Simulation summary

We ran HSE06 + one-dimensional multiphonon theory on the Si_{N} defect in wurtzite GaN (P6_3mc) (total magnetic moment 0 μB for q = +5 and 1 μB for q = +4) (remark: it has rearranged away from the named sites; one charge is never the lowest (negative U); the same atoms are lower as another defect; an unsure charge correction; the carrier changes its orbital on the way; the repulsion is overstated; such values missed their lab check badly, and real capture can be far faster) and found that its direct multiphonon hole capture cross-section at room temperature, charge state +4 is 7.6e-22 cm², its direct multiphonon hole capture cross-section at 150 K, charge state +4 is 5.1e-24 cm², its direct multiphonon hole capture cross-section at 450 K, charge state +4 is 7.6e-21 cm², its hole trapping coefficient at room temperature via direct multiphonon emission, trap charge state +4 prior to capture is 7.7e-15 cm³/s and its activation energy of the hole capture cross section near 300 K for charge state +4 is 0.16 eV.
We ran HSE06 + one-dimensional multiphonon theory on the Pt_{Si} defect in 4H-SiC (hexagonal Si site, spin moment 1 μB in charge state +1 and 2 μB in charge state 0) (remark: the spin is unsure; from an extrapolated curve; other routes probably dominate; such values missed their lab check badly, and real capture can be far faster) and found that its direct multiphonon hole capture cross-section at room temperature, charge state 0 is 6.4e-19 cm², its direct multiphonon hole capture cross-section at 150 K, charge state 0 is 5.6e-19 cm², its direct multiphonon hole capture cross-section at 450 K, charge state 0 is 1.1e-18 cm², its hole trapping coefficient at room temperature via direct multiphonon emission, trap charge state 0 prior to capture is 5.8e-12 cm³/s and its activation energy of the hole capture cross section near 300 K for charge state 0 is 0.02 eV.
We ran HSE06 + one-dimensional multiphonon theory on Pb on Hf's site in monoclinic HfO2 (P21/c) (net spin 1 μB at charge +1 and 0 μB at charge 0) (remark: the host also self-traps holes; from an extrapolated curve; near or past the s-wave limit, so it only shows fast capture; such values missed their lab check badly, and real capture can be far faster) and found that its direct multiphonon hole capture cross-section at room temperature, charge state 0 is 4.8e-16 cm², its direct multiphonon hole capture cross-section at 150 K, charge state 0 is 3.6e-17 cm², its direct multiphonon hole capture cross-section at 450 K, charge state 0 is 1.5e-15 cm², its hole trapping coefficient at room temperature via direct multiphonon emission, trap charge state 0 prior to capture is 3.1e-09 cm³/s and its activation energy of the hole capture cross section near 300 K for charge state 0 is 0.09 eV.
We ran r²SCAN + one-dimensional multiphonon theory with HSE06 coupling on the N_{O} defect in ZnGaInO4 (P2/m) (cation-ordered cell, O site with 2 Ga + 2 Zn neighbours and average bond length 1.99 Å, M = 2 μB at charge +3, M = 1 μB at charge +2) (remark: one charge is never the lowest (negative U); the spin is unsure; from an extrapolated curve; other routes probably dominate; depends on where the coupling is taken; such values missed their lab check badly, and real capture can be far faster) and found that its direct nonradiative multiphonon electron capture cross section at room temperature, initial charge state +3 is 2.4e-15 cm².
When the Pt_{Si} defect in beta-Si3N4 (total magnetic moment 1 μB for q = -1 and 0 μB for q = -2) is calculated with HSE06 + one-dimensional multiphonon theory (remark: the spin is unsure; from an extrapolated curve; other routes probably dominate; such values missed their lab check badly, and real capture can be far faster), the direct multiphonon hole capture cross-section at room temperature, charge state -2 is 1.1e-22 cm², the direct multiphonon hole capture cross-section at 150 K, charge state -2 is 1.3e-23 cm², the direct multiphonon hole capture cross-section at 450 K, charge state -2 is 1.1e-21 cm², the hole trapping coefficient at room temperature via direct multiphonon emission, trap charge state -2 prior to capture is 1.3e-15 cm³/s and the activation energy of the hole capture cross section near 300 K for charge state -2 is 0.12 eV.
We ran r²SCAN + one-dimensional multiphonon theory with HSE06 coupling on the W_{Si} defect in diamond cubic Si (total magnetic moment 2 μB for q = 0 and 1 μB for q = -1) (remark: one charge would lose its carrier to a band; such values missed their lab check badly, and real capture can be far faster) and found that its direct nonradiative multiphonon electron capture cross section at room temperature, initial charge state 0 is 7e-17 cm².
We ran HISS + one-dimensional multiphonon theory with HSE06 coupling on the Hg_{Ga} defect in beta-Ga2O3 (Ga site with 6 O ligands, mean bond length 2.00 Å, net spin moment 2 μB when the charge is +1 and 1 μB when it is 0) (remark: the host also self-traps holes; depends on where the coupling is taken; such values missed their lab check badly, and real capture can be far faster) and found that its direct multiphonon hole capture cross-section at room temperature, charge state 0 is 2.9e-16 cm².
We ran r²SCAN + one-dimensional multiphonon theory with HSE06 coupling on the N_{i} defect in wurtzite ZnO (P6_3mc) (total magnetic moment 0 μB for q = +3 and 1 μB for q = +2) (remark: the same atoms are lower as another defect; a lower electronic state was found; one charge is never the lowest (negative U); one charge would lose its carrier to a band; from an extrapolated curve; other routes probably dominate; such values missed their lab check badly, and real capture can be far faster) and found that its direct nonradiative multiphonon electron capture cross section at room temperature, initial charge state +3 is 1.5e-16 cm².
When the H_{i}–As_{Si} pair in α-quartz SiO2 (μ_tot(q = +1) = 1 μB, μ_tot(q = 0) = 0 μB, q = 0 in a metastable atomic configuration) is calculated with r²SCAN + one-dimensional multiphonon theory with HSE06 coupling (remark: one charge is never the lowest (negative U); depends on where the coupling is taken; such values missed their lab check badly, and real capture can be far faster), the direct multiphonon hole capture cross-section at room temperature, charge state 0 is 5.9e-15 cm².